When monoclinic Sn2Ge2Se3Te (Pm) (+4.5% strain along [010], no Poisson relaxation) is calculated with DD-RSH-CAM, the calculated smallest direct gap is 1.057 eV. When monoclinic Bi4SOSe2Cl4 (Cm) is calculated with PET-OMat-S+D3(BJ) (machine-learned potential) (remark: doubtful: it relaxed to a cell whose proportions differ from the given one's by over 8%; without LO-TO splitting), the highest zone-center phonon is 418 cm-1.